Task: estimate the r²SCAN+rVV10 result for amorphous Zn₂₇.₈In₁₇.₈O₅₄.₄ (remark: a learned potential made the glass).
Answer: gravimetric density 6.273 g cm⁻³, E-modulus 100.833 GPa, mean coordination of the cations 4.768, mean bond length 2.070 angstrom and ΔEf -1.635 eV per atom

Q: What does r²SCAN+rVV10 give for amorphous Ga₁₅.₁Sn₁₅.₁Zn₈.₅O₆₁.₃ (remark: a learned potential made the glass)?
A: The specific mass is 6.03 g cm⁻³.

Q: What does r²SCAN+rVV10 give for amorphous In61Ga24Sn15 oxide (remark: a learned potential made the glass)?
A: The gravimetric density is 6.470 g cm⁻³, the E-modulus is 113.432 GPa, the mean coordination of the cations is 5.446, the mean bond length is 2.089 angstrom and the ΔEf is -1.835 eV per atom.

Q: What does r²SCAN+rVV10 give for amorphous Al₁₇.₆Y₁₃.₄Hf₁₀.₉O₃₇.₈N₂₀.₃ (remark: a learned potential made the glass)?
A: The specific mass is 5.76 g cm⁻³.

Task: estimate the r²SCAN+rVV10 result for amorphous germanium-tellurium-selenium (26 at.% Ge, 39 at.% Te and 35 at.% Se) (remark: a learned potential made the glass).
Answer: specific mass 4.87 g cm⁻³

Task: estimate the r²SCAN+rVV10 result for amorphous Al₂₈.₉Si₁₁.₂B₃O₂₉.₅N₂₇.₃ (remark: a learned potential made the glass).
Answer: gravimetric density 2.968 g cm⁻³, E-modulus 174.532 GPa, mean coordination of the cations 4.129, mean bond length 1.793 angstrom and ΔEf -2.137 eV per atom

Q: What does r²SCAN+rVV10 give for amorphous Hf54Si29La17 oxide (remark: a learned potential made the glass)?
A: The gravimetric density is 6.821 g cm⁻³, the E-modulus is 99.665 GPa, the mean coordination of the cations is 5.707, the mean bond length is 2.097 angstrom and the ΔEf is -3.519 eV per atom.

Task: estimate the r²SCAN+rVV10 result for amorphous gallium-antimony-selenium (11 at.% Ga, 7 at.% Sb and 82 at.% Se) (remark: a learned potential made the glass).
Answer: gravimetric density 4.533 g cm⁻³, E-modulus 17.032 GPa, mean bond length 2.437 angstrom and ΔEf -0.134 eV per atom

Task: estimate the r²SCAN+rVV10 result for amorphous Zr₂₀.₉Ta₉.₃La₁.₉O₆₇.₉ (remark: a learned potential made the glass).
Answer: gravimetric density 6.304 g cm⁻³, E-modulus 117.394 GPa, mean coordination of the cations 6.376, mean bond length 2.117 angstrom and ΔEf -3.469 eV per atom

Task: estimate the r²SCAN+rVV10 result for amorphous germanium-silicon-selenium (25 at.% Ge, 11 at.% Si and 64 at.% Se) (remark: a learned potential made the glass).
Answer: specific mass 3.88 g cm⁻³

Task: estimate the r²SCAN+rVV10 result for amorphous Al₃₀.₈Y₉.₂O₆₀ (remark: a learned potential made the glass).
Answer: specific mass 3.66 g cm⁻³

Q: What does r²SCAN+rVV10 give for amorphous In53Sn38Ge9 oxide (remark: a learned potential made the glass)?
A: The gravimetric density is 6.497 g cm⁻³, the E-modulus is 107.520 GPa, the mean coordination of the cations is 5.635, the mean bond length is 2.092 angstrom and the ΔEf is -1.768 eV per atom.